[r²SCAN] orthorhombic Y3Mg2Ni2 (space group Cmmm): bulk modulus B0 = 57 GPa
[r²SCAN+rVV10] monoclinic Y4SbTe2Se (space group P2/m): bulk modulus B0 = 70 GPa